Computed values

| Compound | Space group | Method | Remark | Mean electron mass [m_e] |
|---|---|---|---|---|
| HfTeH2 | R3m | HISS | - | 0.28 |
| La2InSbTe6 | Cm | HSE06+D3(BJ) | - | 0.23 |
| SrPbAlNbO6 | F-43m | MS-B86bl | doubtful | 1.11 |
| Mg2InGa3O8 | R-3m | DFT-PBEsol | - | 0.27 |
| orthorhombic BaSeBr | Immm | DFT-r2SCAN | - | 0.55 |
| tetragonal SnGeSi₄ | I4̄m2 | HLE16 | - | 0.34 |
| Si5GeS12 | C2 | DFT-PBEsol | doubtful | 3.38 |
| rhombohedral CdZn₃Se₃Te | R3m | DFT-PBEsol | - | 0.07 |
| orthorhombic Mg₂Cd₅Te₇ | Imm2 | vdW-DF2 | - | 0.07 |
| monoclinic Sr₂TlInCl₂Br₄ | Pm | WC | - | 0.85 |
| tetragonal Be₂CdHgTe₄ | I4̄ | DFT-PBEsol | doubtful | 0.15 |
| monoclinic CsRbAuP | P2₁/m | DFT-PBEsol | - | 0.37 |
| tetragonal BeCdSn₂P₄ | I4̄ | DFT (LDA) | doubtful | 0.24 |
| triclinic MgBeSnPbP₂As₂ | P1 | HISS+SOC | doubtful | 0.20 |
| trigonal RbPtO₆I | P312 | DFT-r2SCAN | doubtful | 1.92 |
| rhombohedral Na₂ScInI₆ | R3 | AK13 | - | 2.32 |
| orthorhombic AgBF₄ | Cmcm | r²SCAN+D3(BJ)-ATM | - | 0.63 |
| monoclinic ZrTi₂S₂Se₄ | C2 | DFT-HSE06 | doubtful | 0.56 |
| monoclinic Au₂ZnSiS₂Te₂ | C2 | PBEsol+D3(BJ) | - | 0.25 |
| rhombohedral InAl₃O₆ | R3̄ | DFT-PBEsol | - | 0.36 |
| orthorhombic Ga₅P₃As₂ | Imm2 | DFT-r2SCAN | doubtful | 0.19 |
| rhombohedral Al₄TeSeS₂ | R3m | r²SCAN+D3(BJ) | - | 0.50 |
| tetragonal CaZnMo₂O₈ | I4̄ | SG4 | - | 1.24 |
| rhombohedral Mg₂HgZn₂Se₅ | R3m | DFT (LDA) | - | 0.07 |